Formula & Case & Functional & Remark & Result \\
\hline
a-SiO$_2$ with an OH site density of 4.1 sites/nm² & reaction O-H* + Mo(NtBu)2(NMe2)2 → O-Mo(NtBu)2(NMe2)* + HNMe2 (Mo(NtBu)2(NMe2)2 = bis(tert-butylimido)bis(dimethylamido)molybdenum) at a full inhibitor layer of butylphosphonic acid (bound by BuPO3H2 + OH* → PC4H10O3* + H2O; 3.4 per nm²), 1.45 nm² cell & r2SCAN+rVV10 & not checked against measurements; from a constrained structure, not a true saddle; one patch of a glass that a learned potential made; the slab has a lower form & transition-state energy (relative to the separated reactants) 3.82 eV; activation barrier (from the adsorbed state) 4.76 eV \\
clean Ru(0001) surface & reaction Ta(NMe2)5 → Ta(NMe2)4* + NMe2* (Ta(NMe2)5 = pentakis(dimethylamido)tantalum) at a full inhibitor layer of bis(dimethylamino)dimethylsilane (bound by SiMe2(NMe2)2 → SiC6H17N2* + ½ H2; 1.9 per nm²), less one molecule per cell,, 1.57 nm² cell & optB88-vdW//r2SCAN+rVV10 & not checked against measurements; an unconfirmed saddle; the inhibitors move aside, over an unknown barrier & transition-state energy (relative to the separated reactants) 0.05 eV; activation barrier (from the adsorbed state) 1.46 eV; shift of the transition-state energy by the inhibitor (inhibited less uninhibited surface, each at its best site) 1.59 eV \\
bare W(110) & reaction Zr(NMe2)4 → Zr(NMe2)3* + NMe2* (Zr(NMe2)4 = tetrakis(dimethylamido)zirconium) at a full inhibitor layer of bis(dimethylamino)dimethylsilane (bound by SiMe2(NMe2)2 → SiC4H12N* + C2H6N*; 1.3 per nm²), 1.48 nm² cell & rev-vdW-DF2//r2SCAN+rVV10 & not checked against measurements; the inhibitors move aside, over an unknown barrier & transition-state energy (relative to the separated reactants) 1.35 eV; activation barrier (from the adsorbed state) 2.02 eV; shift of the transition-state energy by the inhibitor (inhibited less uninhibited surface, each at its best site) 4.51 eV \\
a-Si$_3$N$_4$ slab terminated by NH$_2$ (4.3 nm⁻²) and NH (4.3 nm⁻²) & reaction [C2H3O2]* + MoCl5 → Cl* + [C2H3O2]MoCl4 at a full inhibitor layer of acetic acid (bound by AcOH + NH2* → C2H3O2* + NH3; 4.3 per nm²), 1.16 nm² cell & HSE06-D3(BJ)//r2SCAN+rVV10 & not checked against measurements; an unconfirmed saddle; its edge-sharing tetrahedra may be unusually reactive; one patch of a glass that a learned potential made; the slab has a lower form & transition-state energy (relative to the separated reactants) 1.29 eV; activation barrier (from the adsorbed state) 2.17 eV \\
a-Al$_2$O$_3$ with an OH site density of 7.2 sites/nm² & reaction O-H* + GaMe3 → O-GaMe2* + CH4 (GaMe3 = trimethylgallium) at a full inhibitor layer of aniline (bound by aniline + OH* → C6H6N* + H2O; 4.5 per nm²), 1.11 nm² cell & HSE06-D3(BJ)//r2SCAN+rVV10 & not checked against measurements; one patch of a glass that a learned potential made; the slab has a lower form & transition-state energy (relative to the separated reactants) 1.11 eV; activation barrier (from the adsorbed state) 1.55 eV; shift of the transition-state energy by the inhibitor (inhibited less uninhibited surface, each at its best site) 1.90 eV; reaction energy (from the separated reactants to the adsorbed products) 0.36 eV; reaction energy (from the separated reactants to the separated products) -0.89 eV \\
clean Mo(110) surface & reaction [O]* + Ru(tmm)(CO)3 → [O]Ru(tmm)(CO)2* + CO (Ru(tmm)(CO)3 = tricarbonyl(trimethylenemethane)ruthenium) at a full inhibitor layer of acetic acid (bound by AcOH → C2H3O* + O* + ½ H2; 3.9 per nm²), 1.54 nm² cell & rev-vdW-DF2//r2SCAN+rVV10 & not checked against measurements; the top may be a constrained point on the way into the layer & transition-state energy (relative to the separated reactants) 1.16 eV \\
a-HfO$_2$ with an OH site density of 6.7 sites/nm² & reaction HfCl4 → HfCl3* + Cl* at a full inhibitor layer of butylphosphonic acid (bound by BuPO3H2 + OH* → PC4H10O3* + H2O; 3.3 per nm²), less one molecule per cell,, 1.19 nm² cell & ωB97M-V//r2SCAN+rVV10 & not checked against measurements; an unconfirmed saddle; one patch of a glass that a learned potential made & transition-state energy (relative to the separated reactants) -1.88 eV; activation barrier (from the adsorbed state) 0.20 eV; shift of the transition-state energy by the inhibitor (inhibited less uninhibited surface, each at its best site) 0.67 eV \\